compound, symmetry, theory, result
AlTeI, C2/m, r²SCAN+rVV10 shifted to the HSE06 gap, calculated absorption edge offset above E_g 0.35 eV; direct-transition absorption onset at α = 10 × 10⁴ cm⁻¹ 3.85 eV; direct-transition absorption coefficient α(589 nm) 0.00 per μm; ideal PCE at 0.5 μm absorber thickness (direct transitions only) 5.7 %
In3AsS2, Immm, r2SCAN, D(E_F) 0.25 per eV per atom
Ag3Zn2Ga, Cmcm, r2SCAN, mean atoms-in-molecules (AIM) charge on Ag -0.12 e; mean atoms-in-molecules (AIM) charge on Zn 0.12 e; mean atoms-in-molecules (AIM) charge on Ga 0.13 e
Sr₁₀O(PO₄)₆, P3, r²SCAN shifted to the HSE06 gap, zero-frequency electronic refractive index 1.66; electronic contribution to the dielectric constant 2.75; index of refraction at 589 nm 1.67; long-wavelength birefringence 0.005; birefringence Δn at 589 nm 0.008; Abbe number V_d 59